First-principles data

compound & symmetry & system & functional & m_loc of the uppermost Cr sites [μ_B] \\
\hline
SrLaCrO4(100) surface & I4mm, No. 107 & SrLaCrO4 termination above SrLaCrO4 & r2SCAN+U & 2.28 \\